Simulation summary

* MnNbRhRu (F-43m): r²SCAN mean Bader basin volume (Nb) 12.8 Å³, mean Bader basin volume (Mn) 10.9 Å³, mean Bader basin volume (Ru) 18.1 Å³, mean Bader basin volume (Rh) 18.0 Å³
* Fe8Ni (I4/mmm): r²SCAN mean Bader charge (Fe) 0.05 e, mean Bader charge (Ni) -0.41 e
* HoH3 (P-3c1): r²SCAN formation energy -0.73 eV per atom
* LaZnAsN (R3m): r²SCAN interband ε2 (3 eV) 0.14, interband ε2 (5 eV) 13
* NaFe<sub>2</sub>(SO<sub>3</sub>)<sub>2</sub>(OH)·H<sub>2</sub>O (P-1): r2SCAN+U+rVV10 shifted to the HSE06 gap onset of direct absorption at 1 per μm 4.90 eV, calculated onset above band gap 1.41 eV, onset of direct absorption at 10 per μm 5.96 eV, direct absorption at 589 nm 0.00 per μm, efficiency of an ideal solar cell 0.5 μm thick by direct absorption 0.0 %
* Y3Ir2Sn4 (C2/m): r²SCAN resistivity times mean free path along worst axis 46.8 ×10⁻¹⁶ Ω m²
* GdO<sub>2</sub> (C2/m): r2SCAN shifted to the HSE06 gap refractive index at 589 nm (at 42° from c) 1.96, refractive index at 589 nm (along b) 1.96, refractive index at 589 nm (at 34° from a) 2.09
* CaLa2ZrAs4 (P2/m): r2SCAN+rVV10 permittivity at 633 nm (ε1) 7.7, permittivity at 633 nm (ε2) 12
* Ba<sub>3</sub>Pd<sub>4</sub>Sn<sub>2</sub> (C2/m): r²SCAN permittivity at 633 nm (ε1) 0.33, permittivity at 633 nm (ε2) 12
* C4H10N8O6 (P-1): r2SCAN+rVV10 mean Bader basin volume (C) 5.8 Å³, mean Bader basin volume (H) 2.3 Å³, mean Bader basin volume (O) 15.4 Å³, mean Bader basin volume (N) 12.6 Å³
* BaO<sub>5</sub>PuRb<sub>2</sub> (Immm): r2SCAN+U magnetic moment 0.00 μB per atom
* Au<sub>6</sub>Ca<sub>2</sub>Mg (P-3m1): r²SCAN bulk modulus 84 GPa
* KPbVO4 (Pnma): r²SCAN electron density of states mass 8.4 m_e, effective density of conduction states at 300 K 6.1e+20 per cm³, distance to the next conduction band 0.00 eV, hole mass 1.8 m_e, hole density of states mass 4.9 m_e, effective density of valence states at 300 K 2.7e+20 per cm³
* AcGaNpO6 (P312): r2SCAN+U energy above hull 24 meV/atom, density 7.76 g/cm³
* AuPd<sub>4</sub>Se<sub>8</sub> (F-43m): r²SCAN plasma frequency 2.27 eV, rms Fermi velocity 3.10 ×10⁵ m/s, resistivity times mean free path 32.2 ×10⁻¹⁶ Ω m²
* La<sub>2</sub>MgRhSr (P4/mmm): r²SCAN electrons outside the atoms per formula unit 0.04
* Al<sub>5</sub>Pd<sub>3</sub>Sr (Cmcm): r²SCAN states at the Fermi level 0.37 per eV per atom
* CuLa<sub>2</sub>Zn<sub>16</sub> (R3m): r²SCAN mean interband ε2 from 800 to 2500 nm 50
* Se<sub>4</sub>SrTl<sub>2</sub>Zr (P2/m): r2SCAN+rVV10 calculated band gap 0.23 eV
* C<sub>15</sub>H<sub>14</sub>Cl<sub>2</sub>N<sub>2</sub>O<sub>2</sub> (P-1): r2SCAN+rVV10 energy above hull 270 meV/atom, cohesive energy 4.92 eV/atom, density 1.50 g/cm³
* AgCu<sub>2</sub>F<sub>5</sub> (P2<sub>1</sub>/m): r2SCAN+U energy above hull 40 meV/atom, density 5.47 g/cm³
* AgLaSe<sub>4</sub>Sn<sub>2</sub> (P2/m): r2SCAN + spin-orbit coupling valence spin splitting 0.00 meV, valence spin splitting coefficient α 0.00 eV Å, conduction spin splitting 0.00 meV, conduction spin splitting coefficient α 0.00 eV Å
* Se<sub>8</sub>TlV<sub>5</sub> (Cm): r²SCAN elastic constant (C11) 93.4 GPa, elastic constant (C12) 31.0 GPa, elastic constant (C13) 35.9 GPa, elastic constant (C22) 120 GPa, elastic constant (C23) 36.6 GPa, elastic constant (C33) 91.8 GPa
* YCr(BO3)2 (R-3): r2SCAN+U gap slope with pressure 9.5 meV/GPa, calculated gap slope with log volume -1.62 eV, calculated least direct gap slope with log volume -1.82 eV, log moment slope with log volume 0.13, hydrostatic bulk modulus 170 GPa
* BaPRuZn (P4/nmm): r²SCAN field gradient Vzz (Ba) -14.7 ×10²¹ V/m², field gradient's asymmetry (Ba) 0.00, quadrupole coupling size (Ba) 83.7 MHz, highest NQR line (Ba) 41.9 MHz, field gradient Vzz (Ru) 6.04 ×10²¹ V/m², field gradient's asymmetry (Ru) 0.00
* In<sub>2</sub>O<sub>6</sub>W (Pnnm): r2SCAN shifted to the HSE06 gap refractive index at long wavelengths 2.11, electronic permittivity 4.46, refractive index at 589 nm 2.19, birefringence at long wavelengths 0.193, birefringence at 589 nm 0.220, Abbe number 20
* La2Pd4ZnSi3 (P-4m2): r²SCAN elastic constant (C11) 190 GPa, elastic constant (C12) 64.0 GPa, elastic constant (C13) 110 GPa, elastic constant (C33) 165 GPa, elastic constant (C44) 48.8 GPa, elastic constant (C66) 16.2 GPa
* LaSb<sub>2</sub>Sc (R-3m): r2SCAN+rVV10 formation energy -1.29 eV per atom
* ordered Cd<sub>0.5</sub>Zn<sub>0.5</sub>Te (Cm): r2SCAN+rVV10 shifted to the HSE06 gap refractive index at long wavelengths 2.69, electronic permittivity 7.23, refractive index at 589 nm 3.03, birefringence at long wavelengths 0.027, birefringence at 589 nm 0.065, onset of direct absorption at 1 per μm 1.93 eV
* BaVO3 (Cm): r2SCAN+U electrons per atom (filled shells, Ba 5p) 5.9, band centre from the valence band top (filled shells, Ba 5p) -12.25 eV, electrons per atom (filled shells, V 3d) 3.0, band centre from the valence band top (filled shells, V 3d) -3.98 eV, electrons per atom (filled shells, O 2p) 5.0, band centre from the valence band top (filled shells, O 2p) -3.89 eV
* La4PNS2 (P2/m): r²SCAN interband ε2 (0.5 eV) 38, interband ε2 (0.75 eV) 11, interband ε2 (1 eV) 6.3, interband ε2 (1.25 eV) 3.1, interband ε2 (1.5 eV) 1.6, interband ε2 (2 eV) 0.72
* AuIr<sub>2</sub>La<sub>3</sub>Mg<sub>3</sub> (P-62m): r²SCAN formation energy -0.68 eV per atom